Calculated properties

amorphous In-Ga-Zn oxide (In:Ga:Zn = 3:1:1), In atom (bonded to 5 O and 1 H; to 5 O without the defect; 1.99 Å from the defect) at an O vacancy holding two H (charge +2; as one H on metal and a hydroxyl; the missing O was bonded to 3 In; nearest metals In at 1.8 Å, In at 2.5 Å, In at 2.7 Å, Zn at 3.3 Å and In at 3.5 Å); DFT-r2SCAN (remark: not checked against measurements; a learned potential made the glass; without the cell's charged background, about 0.2 eV higher per unit of positive charge; with the core hole its sign may differ); initial-state In 1s core-level shift (CLS) from the mean In binding energy in the defect-free film: 0.12 eV; defect-induced initial-state shift in the In 1s binding energy of the same atom: 0.02 eV
InGaZnO4 with an amorphous structure, In atom (bonded to 5 O; 2.85 Å from the defect) at interstitial H (charge -1; as a hydroxyl; nearest metals Zn at 2.4 Å, Zn at 2.6 Å, In at 2.8 Å, In at 2.8 Å and In at 2.9 Å); DFT-r2SCAN (remark: not checked against measurements; a learned potential made the glass; it may ionize in a larger cell; metals trap two of the electrons, and in HSE06 such forms are almost never as stable as charge +1; without the cell's charged background, about 0.2 eV higher per unit of positive charge; with the core hole its sign may differ); initial-state In 1s core-level shift (CLS) from the mean In binding energy in the defect-free film: 0.44 eV; defect-induced initial-state shift in the In 1s binding energy of the same atom: 0.37 eV
amorphous In-Ga-Zn oxide (In:Ga:Zn = 5:1:3), In atom (bonded to 5 O; 3.86 Å from the defect) at an O vacancy holding one H (charge -1; as H on metal; the missing O was bonded to 1 Ga and 2 Zn; nearest metals Zn at 2.0 Å, Zn at 2.0 Å, Ga at 2.1 Å, In at 2.6 Å and Ga at 3.3 Å); DFT-r2SCAN (remark: not checked against measurements; a learned potential made the glass; metals trap two of the electrons, and in HSE06 such forms are almost never as stable as charge +1; without the cell's charged background, about 0.2 eV higher per unit of positive charge; with the core hole its sign may differ); initial-state In 1s core-level shift (CLS) from the mean In binding energy in the defect-free film: -0.28 eV; defect-induced initial-state shift in the In 1s binding energy of the same atom: 0.09 eV
amorphous InZnO_x (In/Zn = 1/2), In atom (bonded to 6 O; 3.59 Å from the defect) at interstitial H (charge -1; as a hydroxyl; nearest metals In at 2.6 Å, Zn at 2.7 Å, In at 2.8 Å, Zn at 2.8 Å and Zn at 2.9 Å); DFT-r2SCAN (remark: not checked against measurements; a learned potential made the glass; metals trap two of the electrons, and in HSE06 such forms are almost never as stable as charge +1; includes a lasting rearrangement of the glass; without the cell's charged background, about 0.2 eV higher per unit of positive charge; with the core hole its sign may differ); initial-state In 1s core-level shift (CLS) from the mean In binding energy in the defect-free film: 0.07 eV; defect-induced initial-state shift in the In 1s binding energy of the same atom: 0.26 eV
amorphous mixed oxide of indium, gallium and zinc in the atomic proportions 10:1:1, In atom (with a share of the trapped electrons; neighbours O at 2.08, 2.17, 2.19 and 2.20 Å; nearest metal In at 2.92 Å; 2.45 Å from the defect) at an O vacancy holding one H (charge -1; as H on metal; the missing O was bonded to 4 In; nearest metals In at 2.2 Å, In at 2.4 Å, In at 2.5 Å, In at 2.6 Å and In at 2.6 Å); DFT-r2SCAN (remark: not checked against measurements; a learned potential made the glass; it may ionize in a larger cell; metals trap two of the electrons, and in HSE06 such forms are almost never as stable as charge +1; without the cell's charged background, about 0.2 eV higher per unit of positive charge; with the core hole its sign may differ); initial-state In 1s core-level shift (CLS) from the mean In binding energy in the defect-free film: 0.28 eV; defect-induced initial-state shift in the In 1s binding energy of the same atom: -0.08 eV
amorphous InZnO_x (In/Zn = 5/1), In atom (with a share of the trapped electrons; neighbours O at 2.04, 2.06, 2.08 and 2.13 Å; nearest metal In at 3.02 Å; 2.73 Å from the defect) at an O vacancy (charge 0; the missing O was bonded to 3 In and 1 Zn; nearest metals In at 1.8 Å, Zn at 2.4 Å, In at 2.6 Å, In at 2.7 Å and In at 3.0 Å); DFT-r2SCAN (remark: not checked against measurements; a learned potential made the glass; it may ionize in a larger cell; with the core hole its sign may differ); initial-state In 1s core-level shift (CLS) from the mean In binding energy in the defect-free film: 0.67 eV; defect-induced initial-state shift in the In 1s binding energy of the same atom: 0.33 eV
amorphous mixed oxide of indium, gallium and zinc in the atomic proportions 2:1:2, In atom (bonded to 5 O; to 6 O without the defect; 3.65 Å from the defect) at interstitial H (charge +1; as a hydroxyl; nearest metals Ga at 2.3 Å, Ga at 2.5 Å, Zn at 2.7 Å, Ga at 3.3 Å and In at 3.3 Å); DFT-r2SCAN (remark: not checked against measurements; a learned potential made the glass; includes a lasting rearrangement of the glass; without the cell's charged background, about 0.2 eV higher per unit of positive charge; with the core hole its sign may differ); initial-state In 1s core-level shift (CLS) from the mean In binding energy in the defect-free film: 0.29 eV; defect-induced initial-state shift in the In 1s binding energy of the same atom: 0.05 eV
amorphous mixed oxide of indium, gallium and zinc in the atomic proportions 2:1:1, In atom (bonded to 6 O; 3.95 Å from the defect) at interstitial H (charge +1; as a hydroxyl; nearest metals Zn at 2.5 Å, In at 2.6 Å, In at 2.7 Å, In at 2.9 Å and In at 3.2 Å); DFT-r2SCAN (remark: not checked against measurements; a learned potential made the glass; without the cell's charged background, about 0.2 eV higher per unit of positive charge; with the core hole its sign may differ); initial-state In 1s core-level shift (CLS) from the mean In binding energy in the defect-free film: -0.25 eV; defect-induced initial-state shift in the In 1s binding energy of the same atom: 0.01 eV
amorphous InZnO_x (In/Zn = 1/1), In atom (bonded to 5 O; 3.59 Å from the defect) at an O vacancy (charge +2; the missing O was bonded to 4 In; nearest metals In at 1.8 Å, In at 2.3 Å, In at 2.7 Å, In at 2.7 Å and In at 3.4 Å); DFT-r2SCAN (remark: not checked against measurements; a learned potential made the glass; the structure isn't a minimum in HSE06; includes a lasting rearrangement of the glass; without the cell's charged background, about 0.2 eV higher per unit of positive charge; with the core hole its sign may differ); initial-state In 1s core-level shift (CLS) from the mean In binding energy in the defect-free film: 0.01 eV; defect-induced initial-state shift in the In 1s binding energy of the same atom: 0.20 eV
amorphous In-Zn oxide (In:Zn = 1:5), In atom (neighbours O at 2.08, 2.09, 2.17, 2.18 and 2.25 Å; nearest metal Zn at 2.92 Å), defect-free, quenched sample 1; DFT-r2SCAN (remark: not checked against measurements; a learned potential made the glass); initial-state In 1s core-level shift (CLS) from the mean In binding energy in the defect-free film: -0.12 eV
amorphous mixed oxide of indium, gallium and zinc in the atomic proportions 5:1:6, In atom (with a share of the trapped electrons; neighbours O at 2.10, 2.10 and 2.13 Å; nearest metal Ga at 2.59 Å; 1.78 Å from the defect) at an O vacancy (charge 0; the missing O was bonded to 2 In and 1 Ga; nearest metals Ga at 1.5 Å, In at 1.8 Å, Zn at 3.2 Å, In at 3.3 Å and Zn at 3.4 Å); DFT-r2SCAN (remark: not checked against measurements; a learned potential made the glass; includes a lasting rearrangement of the glass; with the core hole its sign may differ); initial-state In 1s core-level shift (CLS) from the mean In binding energy in the defect-free film: -0.13 eV; defect-induced initial-state shift in the In 1s binding energy of the same atom: -0.10 eV
amorphous mixed oxide of indium, gallium and zinc in the atomic proportions 4:1:1, In atom (bonded to 5 O; to 6 O without the defect; 2.82 Å from the defect) at interstitial H (charge +1; as a hydroxyl; nearest metals In at 2.6 Å, Zn at 2.6 Å, In at 2.7 Å, In at 2.8 Å and Ga at 3.2 Å); DFT-r2SCAN (remark: not checked against measurements; a learned potential made the glass; without the cell's charged background, about 0.2 eV higher per unit of positive charge; with the core hole its sign may differ); initial-state In 1s core-level shift (CLS) from the mean In binding energy in the defect-free film: 0.40 eV; defect-induced initial-state shift in the In 1s binding energy of the same atom: 0.07 eV